Computed values

crystal; symmetry; method; result
HgSnSe; Cmcm; r²SCAN+rVV10; "nearest-neighbour bond length d(Sn–Se) 2.74 Å; minimum Hg–Hg interatomic distance 3.06 Å"
FeMg₃₀O₃₂Sr; P4/mmm, #123; r²SCAN+U; "nearest-neighbour bond length d(Fe–O) 1.95 Å; nearest-neighbour bond length d(Mg–O) 1.96 Å; nearest-neighbour bond length d(Sr–O) 2.29 Å"